Calculated properties

Formula & Symmetry & Functional & Result \\
\hline
Ag9Al2Sn & No. 123 & r2SCAN meta-GGA & bare plasma frequency ωpl 7.21 eV; rms band velocity at the Fermi level 10.9 ×10⁵ m/s; bulk resistivity × electron mean free path 10.8 ×10⁻¹⁶ Ω m²; ωp,min 6.79 eV; maximum Drude plasma frequency 7.42 eV; resistivity–mean free path product along the best axis 10.2 ×10⁻¹⁶ Ω m² \\
Cr3GeN & No. 63 & r2SCAN meta-GGA & bare plasma frequency ωpl 2.28 eV; rms band velocity at the Fermi level 2.05 ×10⁵ m/s; bulk resistivity × electron mean free path 22.4 ×10⁻¹⁶ Ω m²; ωp,min 1.09 eV; maximum Drude plasma frequency 3.14 eV; resistivity–mean free path product along the best axis 13.3 ×10⁻¹⁶ Ω m² \\
Ca2RhPt3Sn4 & No. 115 & r2SCAN meta-GGA & bare plasma frequency ωpl 4.06 eV; rms band velocity at the Fermi level 5.37 ×10⁵ m/s; bulk resistivity × electron mean free path 17.8 ×10⁻¹⁶ Ω m²; ωp,min 2.07 eV; maximum Drude plasma frequency 4.75 eV; resistivity–mean free path product along the best axis 12.9 ×10⁻¹⁶ Ω m² \\
TaAgAl & No. 11 & r2SCAN meta-GGA & bare plasma frequency ωpl 4.38 eV; rms band velocity at the Fermi level 5.16 ×10⁵ m/s; bulk resistivity × electron mean free path 14.0 ×10⁻¹⁶ Ω m²; ωp,min 3.87 eV; maximum Drude plasma frequency 5.08 eV; resistivity–mean free path product along the best axis 10.6 ×10⁻¹⁶ Ω m² \\
MgTi4Ni5 & P4/mmm & r2SCAN meta-GGA & bare plasma frequency ωpl 4.61 eV; rms band velocity at the Fermi level 3.23 ×10⁵ m/s; bulk resistivity × electron mean free path 7.81 ×10⁻¹⁶ Ω m²; ωp,min 4.19 eV; maximum Drude plasma frequency 4.81 eV; resistivity–mean free path product along the best axis 7.12 ×10⁻¹⁶ Ω m² \\
AcThPt2 & R-3m & r2SCAN meta-GGA & bare plasma frequency ωpl 4.97 eV; rms band velocity at the Fermi level 8.84 ×10⁵ m/s; bulk resistivity × electron mean free path 18.2 ×10⁻¹⁶ Ω m²; ωp,min 4.92 eV; maximum Drude plasma frequency 5.00 eV; resistivity–mean free path product along the best axis 18.1 ×10⁻¹⁶ Ω m² \\
Ca5Ga2N4 & No. 64 & r2SCAN meta-GGA & bare plasma frequency ωpl 2.11 eV; rms band velocity at the Fermi level 3.73 ×10⁵ m/s; bulk resistivity × electron mean free path 50.3 ×10⁻¹⁶ Ω m²; ωp,min 0.35 eV; maximum Drude plasma frequency 3.56 eV; resistivity–mean free path product along the best axis 17.6 ×10⁻¹⁶ Ω m² \\
CaPd5Sb2 & Immm & r2SCAN meta-GGA & bare plasma frequency ωpl 3.75 eV; rms band velocity at the Fermi level 4.07 ×10⁵ m/s; bulk resistivity × electron mean free path 16.2 ×10⁻¹⁶ Ω m²; ωp,min 3.24 eV; maximum Drude plasma frequency 4.13 eV; resistivity–mean free path product along the best axis 13.8 ×10⁻¹⁶ Ω m² \\
Tb2Ni2In & No. 127 & r2SCAN meta-GGA & bare plasma frequency ωpl 3.89 eV; rms band velocity at the Fermi level 4.45 ×10⁵ m/s; bulk resistivity × electron mean free path 15.5 ×10⁻¹⁶ Ω m²; ωp,min 3.58 eV; maximum Drude plasma frequency 4.45 eV; resistivity–mean free path product along the best axis 12.8 ×10⁻¹⁶ Ω m² \\
Ti6Ni5Zn & C2/m & r2SCAN meta-GGA & bare plasma frequency ωpl 2.86 eV; rms band velocity at the Fermi level 2.42 ×10⁵ m/s; bulk resistivity × electron mean free path 16.5 ×10⁻¹⁶ Ω m²; ωp,min 2.19 eV; maximum Drude plasma frequency 3.59 eV; resistivity–mean free path product along the best axis 11.7 ×10⁻¹⁶ Ω m² \\
Zr3Rh & No. 123 & r2SCAN meta-GGA & bare plasma frequency ωpl 4.19 eV; rms band velocity at the Fermi level 3.73 ×10⁵ m/s; bulk resistivity × electron mean free path 11.3 ×10⁻¹⁶ Ω m²; ωp,min 3.99 eV; maximum Drude plasma frequency 4.29 eV; resistivity–mean free path product along the best axis 10.9 ×10⁻¹⁶ Ω m² \\
Hf2Ru3Al & No. 123 & r2SCAN meta-GGA & bare plasma frequency ωpl 4.92 eV; rms band velocity at the Fermi level 6.45 ×10⁵ m/s; bulk resistivity × electron mean free path 14.2 ×10⁻¹⁶ Ω m²; ωp,min 4.74 eV; maximum Drude plasma frequency 5.00 eV; resistivity–mean free path product along the best axis 13.8 ×10⁻¹⁶ Ω m² \\
Y2Sc4Ni3C3 & No. 15 & r2SCAN meta-GGA & bare plasma frequency ωpl 1.77 eV; rms band velocity at the Fermi level 3.39 ×10⁵ m/s; bulk resistivity × electron mean free path 56.5 ×10⁻¹⁶ Ω m²; ωp,min 1.19 eV; maximum Drude plasma frequency 2.03 eV; resistivity–mean free path product along the best axis 43.2 ×10⁻¹⁶ Ω m² \\
NbMn4Ru & No. 216 & r2SCAN meta-GGA & bare plasma frequency ωpl 2.19 eV; rms band velocity at the Fermi level 1.63 ×10⁵ m/s; bulk resistivity × electron mean free path 18.5 ×10⁻¹⁶ Ω m² \\
La3Sb2Se & No. 71 & r2SCAN+rVV10 & bare plasma frequency ωpl 3.37 eV; rms band velocity at the Fermi level 6.48 ×10⁵ m/s; bulk resistivity × electron mean free path 28.4 ×10⁻¹⁶ Ω m²; ωp,min 3.23 eV; maximum Drude plasma frequency 3.52 eV; resistivity–mean free path product along the best axis 26.6 ×10⁻¹⁶ Ω m² \\
Sr2InSnO6 & No. 14 & r2SCAN meta-GGA & bare plasma frequency ωpl 1.19 eV; rms band velocity at the Fermi level 1.05 ×10⁵ m/s; bulk resistivity × electron mean free path 41.0 ×10⁻¹⁶ Ω m²; ωp,min 1.11 eV; maximum Drude plasma frequency 1.31 eV; resistivity–mean free path product along the best axis 36.0 ×10⁻¹⁶ Ω m² \\
BaPdSb & P-6m2 & r2SCAN+rVV10 & bare plasma frequency ωpl 4.21 eV; rms band velocity at the Fermi level 6.10 ×10⁵ m/s; bulk resistivity × electron mean free path 18.8 ×10⁻¹⁶ Ω m²; ωp,min 1.50 eV; maximum Drude plasma frequency 5.04 eV; resistivity–mean free path product along the best axis 13.7 ×10⁻¹⁶ Ω m² \\
Ni6CuGa5 & No. 65 & r2SCAN meta-GGA & bare plasma frequency ωpl 6.10 eV; rms band velocity at the Fermi level 5.88 ×10⁵ m/s; bulk resistivity × electron mean free path 8.05 ×10⁻¹⁶ Ω m²; ωp,min 5.79 eV; maximum Drude plasma frequency 6.57 eV; resistivity–mean free path product along the best axis 7.66 ×10⁻¹⁶ Ω m² \\
Hf4AlC2Bi & No. 187 & r2SCAN meta-GGA & bare plasma frequency ωpl 4.41 eV; rms band velocity at the Fermi level 7.00 ×10⁵ m/s; bulk resistivity × electron mean free path 18.4 ×10⁻¹⁶ Ω m²; ωp,min 1.66 eV; maximum Drude plasma frequency 5.27 eV; resistivity–mean free path product along the best axis 13.1 ×10⁻¹⁶ Ω m² \\
HfMn6Co6 & No. 71 & r2SCAN meta-GGA & bare plasma frequency ωpl 3.86 eV; rms band velocity at the Fermi level 3.44 ×10⁵ m/s; bulk resistivity × electron mean free path 14.8 ×10⁻¹⁶ Ω m²; ωp,min 3.44 eV; maximum Drude plasma frequency 4.23 eV; resistivity–mean free path product along the best axis 12.5 ×10⁻¹⁶ Ω m² \\
Sr2La4Bi3O2 & No. 139 & r2SCAN+rVV10 & bare plasma frequency ωpl 2.40 eV; rms band velocity at the Fermi level 4.63 ×10⁵ m/s; bulk resistivity × electron mean free path 44.2 ×10⁻¹⁶ Ω m²; ωp,min 0.35 eV; maximum Drude plasma frequency 2.93 eV; resistivity–mean free path product along the best axis 29.6 ×10⁻¹⁶ Ω m² \\
rocksalt scandium monoselenide & No. 225 & r2SCAN meta-GGA & bare plasma frequency ωpl 6.03 eV; rms band velocity at the Fermi level 6.86 ×10⁵ m/s; bulk resistivity × electron mean free path 9.55 ×10⁻¹⁶ Ω m² \\
Ti5TaZn4 & No. 123 & r2SCAN meta-GGA & bare plasma frequency ωpl 1.87 eV; rms band velocity at the Fermi level 1.98 ×10⁵ m/s; bulk resistivity × electron mean free path 30.4 ×10⁻¹⁶ Ω m²; ωp,min 1.05 eV; maximum Drude plasma frequency 2.17 eV; resistivity–mean free path product along the best axis 23.2 ×10⁻¹⁶ Ω m² \\
Ca2AgAu & No. 38 & r2SCAN meta-GGA & bare plasma frequency ωpl 4.74 eV; rms band velocity at the Fermi level 5.81 ×10⁵ m/s; bulk resistivity × electron mean free path 14.5 ×10⁻¹⁶ Ω m²; ωp,min 4.05 eV; maximum Drude plasma frequency 5.60 eV; resistivity–mean free path product along the best axis 11.1 ×10⁻¹⁶ Ω m² \\